Calculated properties

When ordered Mg₀.₈Zn₀.₂O (I4/mmm, no. 139) (6 GPa) is calculated with rigid-ion Morse (force field), the V/N is 9 A^3/atom.